DFT results

La4HgTe3 [Pm-3m] | r2SCAN+rVV10 | magnetic moment 0.00 Bohr magnetons per atom
Ga<sub>4</sub>Ti<sub>2</sub>Zr [I4/mmm] | DFT-r2SCAN | magnetic moment 0.00 Bohr magnetons per atom